First-principles data

Ca/W co-substituted Pca2₁ HfO2 (Ca on 3.12% of cation sites, W on 3.12% of cation sites), stress-free, single Hf30CaWO64 special quasirandom structure, collective polarization reversal through the nonpolar tetragonal intermediate / DFT-r2SCAN (remark: not checked against measurements) / ΔE between final and initial polarization states, E_final − E_initial, with dopants kept on their original sites: -3.6 meV per formula unit / half of the polarisation reversal 2P_s along the c-axis: 51.1 μC cm⁻²